{"formula": "amorphous HfO2 with 6.7 OH/nm²", "case": "reaction O-H* + Hf(MeCp)2Me2 → O-Hf(MeCp)2Me* + CH4 (Hf(MeCp)2Me2 = dimethylbis(methylcyclopentadienyl)hafnium), 1.19 nm² cell", "xc": "ωB97M-V//r2SCAN+rVV10", "remark": "not checked against measurements; one patch of a glass that a learned potential made", "ΔEr for forming the adsorbed products from the non-interacting reactants [eV]": -2.70, "ΔEr for non-interacting reactants going to non-interacting products [eV]": -2.40, "ΔE_rxn (separated reactants → separated products, surface annealed) [eV]": -2.57, "desorption energy of the gaseous by-product [eV]": 0.30}
{"formula": "adsorbed SiCl4 on β-Si3N4(0001) with surface densities of 6.0 nm⁻² OH and 6.0 nm⁻² NH", "case": "coverage 0.67 per nm², intact", "xc": "CCSD(T)-corrected RPA+rSE//r2SCAN+rVV10", "remark": "not checked against measurements; the surface is metastable, as it has a lower form", "binding energy to the surface (negative if bound) [eV]": -0.36}
{"formula": "ZnGaInO4", "sg": "P2/m, monoclinic", "case": "chromium replacing gallium (Cr_Ga), Ga and Zn ordered in rows, charge 0, spin 3/2, about Cs symmetry, nucleus: O with 1 Cr at 1.90 Å, 2 Zn at 1.98 Å and 1 Ga at 2.14 Å, 1.9 Å from the atom with the most spin", "xc": "r2SCAN on HSE06 geometries", "quadrupolar coupling constant χ of oxygen-17 [MHz]": -2.45, "net spin within the atom's Voronoi cell [electrons]": 0.033}
{"formula": "D022 HfGa3", "sg": "I4/mmm", "xc": "PBEsol + Boltzmann transport", "remark": "the same calculation in r2SCAN missed its lab check", "electrical resistivity due to phonon scattering at 295 K, current along a [micro-ohm cm]": 10.8, "ρph along the c axis at 295 K [micro-ohm cm]": 11.9, "orientationally averaged phonon-limited resistivity at 295 K [micro-ohm cm]": 11.2}
{"formula": "Si(001)/SiO2 system", "case": "Si dangling bond (backed by three Si, a model of the Pb1 centre) near the interface, 0.6 Å into the Si from interface 2, total charge 0, reaction: Si-H + HCl → Si-Cl + H2", "xc": "RPBE + transition-state theory with a kT/h prefactor", "remark": "one path at one site in one model; not checked against measurements", "log10 kf (kf in s⁻¹, ZPE-corrected) at 125 °C": 2.3, "log10 kf (kf in s⁻¹, ZPE-corrected) at 400 °C": 6.9, "log10 of the reverse-reaction rate per second with zero-point vibrational energy correction, 125 °C": -7.1, "log10 of the reverse-reaction rate per second with zero-point vibrational energy correction, 400 °C": 1.3}
{"formula": "S diffusion along the Σ5 (310)[001] symmetric tilt grain boundary in fcc Ag", "xc": "RPBE", "remark": "the same calculation in r2SCAN missed its lab check", "diffusion activation energy along [001], including any defect formation [eV]": 0.36}
{"formula": "slab model of the orthorhombic Pca21 ZrO2 (101) surface (free-standing, 8 cation layers)", "case": "polar axis c, at +1.5% biaxial strain, bare", "xc": "r2SCAN+rVV10", "remark": "not checked against measurements; it may have no barrier to the lower form; only metastable", "average net cation charge from Bader analysis in cation layer 7, counted from the face with positive bound charge [e]": 2.66, "average net cation charge from Bader analysis in cation layer 8, counted from the face with positive bound charge [e]": 2.60}
{"formula": "gaseous IrO2I2⁻", "case": "singlet, anion of: diiododioxoiridium", "xc": "ωB97M-V//ωB97X-D3(BJ)", "singlet-to-triplet electronic energy change [eV]": 0.62}
{"formula": "B1 YS", "case": "(111) top surface, current in that plane and perpendicular to [10-1], single crystal with fully diffuse surfaces", "xc": "r2SCAN + a Boltzmann size-effect model", "remark": "not checked against measurements; its bulk resistivity comes from a calculation that missed its lab check", "electrical resistivity as a 5 nm thin film at 295 K [micro-ohm cm]": 34.7, "electrical resistivity as a 10 nm thin film at 295 K [micro-ohm cm]": 28.8, "electrical resistivity as a 20 nm thin film at 295 K [micro-ohm cm]": 26.0}
{"formula": "0.25 ML O(hcp)/Ru(0001)-(2×2)", "case": "I atom (bonded to Si) of intact adsorbed SiH2I2, coverage 0.99 per nm²", "xc": "PBEsol ΔSCF on r2SCAN+rVV10 geometries", "remark": "its lab check passed, but had no case like this; at best metastable, as a reacted form is lower; a charge-transfer final state, so the main line may lie higher", "I 3d5/2 binding energy (referenced to the Fermi level, calibrated to one measured line) [eV]": 618.70}
{"formula": "α-cristobalite SiO2(101) with 4.9 single silanols per nm²", "case": "band of the O-H stretch of weakly hydrogen-bonded OH bonded to Si (the lower in wavenumber of 2 such; one mode per cell) at the reacting site after the step O-H* + HfBr4 → O-HfBr3* + HBr, 1.6 nm² cell", "xc": "r2SCAN+rVV10", "remark": "not checked against measurements; the product may have lower forms", "IR intensity per cell with the field normal to the surface [km/mol]": 110}
{"formula": "substitutional chlorine impurity (Cl_O) in amorphous In2O3", "case": "at an O site originally bonded to In at 2.05 Å, In at 2.11 Å, In at 2.20 Å, In at 2.23 Å", "xc": "hybrid DFT (HSE06)", "remark": "a learned potential made the glass; not checked against measurements; one site in one model", "incorporation energy of ½Cl2 into the O vacancy (initial charge 0, final charge +1, Fermi energy at the CBM, negative if exothermic) [eV]": -1.30, "incorporation energy of ½Cl2 into the O vacancy (initial charge +2, final charge +1, Fermi energy at the CBM, negative if exothermic) [eV]": -1.04}
{"formula": "Mo(110) with 0.9 Br per nm² on its terrace", "case": "etch step *MoBr2 + *Br → MoBr3(g) (the Mo is an adatom, and takes Br from the terrace), 1.12 nm² cell", "xc": "r2SCAN+rVV10", "remark": "not checked against measurements; a higher saddle may lie on the way; other bonds change too; the open-shell product is less sure; the saddle may be that of another motion", "effective activation energy Ea,eff (largest uphill climb from any state to a later one, desorption included) [eV]": 6.57}
{"formula": "SiC", "sg": "P63mc", "case": "interstitial Na at the C core of the basal 90° Shockley partial, 4H polytype, Burgers vector 1/3⟨1-100⟩, line along ⟨11-20⟩, glide plane (0001), core structure: glide set, with the double-period reconstruction, one defect per 12.3 Å of line", "xc": "DFT (r2SCAN)", "remark": "this method missed its lab check in Si", "Eb to the dislocation (q = +1, Eb > 0 attractive) [eV]": 2.03}
{"formula": "Si–O bond scission in aqueous Si(OH)F2-OSiH3, a molecular model of SiO2, by H2O with the aid of NH3", "case": "3 further explicit waters, etchant at 1 mol/L, associative path", "xc": "LC-ωPBE-D3(BJ)/SMD//B3LYP-D4", "remark": "this method missed its lab check", "overall free-energy barrier ΔG‡ (25 °C, largest climb from the reactants or any earlier minimum) [kJ/mol]": 64.5, "per-bond log10 TST rate (rate in s⁻¹) for 1 M etchant at T = 25 °C": 1.5}
{"formula": "atomic N adsorbed on hydroxylated anatase TiO2(001), with 4.7 terminal OH per nm²", "case": "coverage 0.78 per nm², reacted: NH (with H from the surface, on O and Ti)", "xc": "ωB97M-V//r2SCAN+rVV10", "remark": "not checked against measurements; the real surface's reconstruction is left out; other products may be lower", "energy of reactive adsorption from the gas phase, negative for exothermic adsorption [eV]": -1.89}
{"formula": "V on Au(100) in pseudomorphic registry", "xc": "rev-vdW-DF2", "remark": "the same calculation in r2SCAN+rVV10 missed its lab check on wetting", "energy per atom to add ML 1, referenced to strain-free bulk metal (negative if wetting) [eV]": 1.18, "energy per unit area to cover the bare substrate with one monolayer taken from the bulk metal [J m-2]": 2.20, "E_buried − E_overlayer per film atom, for the first monolayer under the top substrate layer [eV]": -1.18}
{"formula": "amorphous Ta2O5 with 4.7 OH/nm²", "case": "HfCl4 adsorbed on a full inhibitor layer of aniline (bound by aniline + OH* → C6H6N* + H2O; 3.9 per nm²), 1.27 nm² cell, gas at 10 Pa", "xc": "transition-state theory on rev-vdW-DF2//r2SCAN+rVV10", "remark": "not checked against measurements; one patch of a glass that a learned potential made; the slab has a lower form; with estimated vibrations", "log10(equilibrium coverage) of the molecularly adsorbed species at 250 °C, as a fraction of sites and with reactions neglected": -8.4}
{"formula": "pair of neutral Br and Ir atoms in vacuum", "case": "lowest electronic state found, positive if the Ir end is positive", "xc": "scalar-relativistic r2SCAN", "electric dipole moment μ(r = 0.8 Å) [D]": -1.43, "electric dipole moment μ(r = 0.9 Å) [D]": -0.40, "electric dipole moment μ(r = 1 Å) [D]": -1.08, "electric dipole moment μ(r = 1.1 Å) [D]": -0.96, "electric dipole moment μ(r = 1.2 Å) [D]": -0.36, "electric dipole moment μ(r = 1.3 Å) [D]": 0.00}
{"formula": "diamond cubic Si", "sg": "Fd-3m", "case": "interstitial Si, charge +1, spin 1/2, about C3v symmetry, nucleus: Si with 4 Si at 2.35 to 2.36 Å, 5.68 Å from the atom with the most spin, mean of 3 alike", "xc": "r2SCAN on HSE06 geometries", "remark": "this charge is never the stable one", "net spin within the atom's Voronoi cell [electrons]": 0.003}
{"formula": "gas-phase dissociation SiPhCl3⁻ → SiPhCl2 + Cl⁻", "xc": "ωB97M-V//ωB97X-D3(BJ)", "remark": "not checked against measurements", "ΔE_diss(0 K) [eV]": 1.58}
{"formula": "surface dissociation step CH3CH* + * → CH2CH* + H* on N/Ti-terminated TiN(100)", "xc": "r2SCAN+rVV10//rev-vdW-DF2", "remark": "the same calculation in rev-vdW-DF2 missed its lab check", "activation energy (Ea) relative to the adsorbed reactant state [eV]": 1.14}
{"formula": "elementary step CHCHC* + * → CCHC* + H* on Co(0001)", "xc": "r2SCAN+rVV10//rev-vdW-DF2", "remark": "not checked against measurements", "energy of reaction with all species adsorbed separately [eV]": 0.21}
{"formula": "theta-phase CuAl2, (101)[010] symmetric tilt GB, Cu on Al site", "case": "one antisite atom per 0.92 nm²", "xc": "DFT (PBEsol)", "remark": "not checked against measurements; a lower structure of the clean boundary exists", "impurity segregation energy at the most favourable site with respect to a substitutional lattice site in bulk CuAl2 (negative = exothermic) [eV]": -0.54}
{"formula": "gaseous SiF(OH)3", "case": "name: fluorotrihydroxysilane", "xc": "PBE0-D3(BJ)//ωB97X-D3(BJ)", "remark": "not checked against measurements", "ionisation energy (vertical) [eV]": 11.90, "IP_ad [eV]": 11.17}
{"formula": "bilayer of GaSe-type Ga2SSe (Se-Ga-Ga-S from the bottom) on H-MoTe2 in AbA CbbC stacking", "case": "sites lettered from the bottom, anions in capitals, strained to a common lattice", "xc": "HSE06 on r2SCAN+rVV10 geometries", "remark": "not checked against measurements", "theoretical E_gap [eV]": 1.3}
{"formula": "porous organosilica glass (SiCOH) with Me/Si = 2/3 (simulation cell: Si27C18O45H54)", "case": "one Cl2 molecule, at one cell's bottleneck, centred 2.9 Å from the nearest atom of the undisturbed glass, closest contact Cl to H 3.04 Å", "xc": "transition-state theory on r2SCAN+rVV10", "remark": "not checked against measurements; the glass is a bond-switching model; for the intact gas, which may also react with the glass; what the saddle joins is unconfirmed; one of the path's saddles is unconfirmed, so the barrier may be too low; the top is approximate, as no saddle converged; uncertain by an order of magnitude or more; a real film may be far more permeable", "base-10 logarithm of the gas permeability of that cell in mol/(m·s·Pa) at 200 °C in the dilute limit": -11.5, "base-10 logarithm of the gas permeability of that cell in mol/(m·s·Pa) at 400 °C in the dilute limit": -12.1}
{"formula": "Heusler AlZrCu2", "case": "r2SCAN structure", "xc": "hybrid DFT (HSE06)", "ρ₀λ figure of merit in the constant-mean-free-path approximation [×10⁻¹⁶ Ω m²]": 12.5}
{"formula": "alpha-Ga2O3", "case": "boron replacing oxygen (B_O)", "xc": "DD-RSH-CAM", "remark": "an unsure finite-size correction; the host's gap may be too wide", "ε(3+/5+) − Ev [eV]": 3.10, "Ec − ε(3+/5+) [eV]": 2.80}
{"formula": "hexagonal GaN", "case": "vacancy-cadmium pair (Va_N–Cd_Ga), net spin 1 μB at charge +1 and 0 μB at charge 0", "xc": "r2SCAN + one-dimensional multiphonon theory with HSE06 coupling", "remark": "one charge is never the lowest (negative U); other routes probably dominate; such values missed their lab check badly, and real capture can be far faster", "direct nonradiative multiphonon electron capture cross section at room temperature, initial charge state +1 [cm²]": 6.8e-21}
{"formula": "gas-phase reaction Ti(CH3CH(CH3)O)4 → Ti(CH3CH(CH3)O)3(CH3CHO) + CH3", "xc": "optB88-vdW//PBE0-D3(BJ)", "remark": "not checked against measurements", "enthalpy change for the reaction at 298 K [kJ/mol]": 323.4}
{"formula": "LaPd", "sg": "Cmcm", "xc": "r2SCAN with spin–orbit coupling", "remark": "not checked against measurements", "dimensionless electron–phonon coupling λel-ph": 0.455, "λtr along the a axis": 0.460, "λtr (∥ b)": 0.449, "transport electron-phonon coupling constant λtr along c": 0.444, "logarithmically averaged phonon energy ħω_log [meV]": 8.04}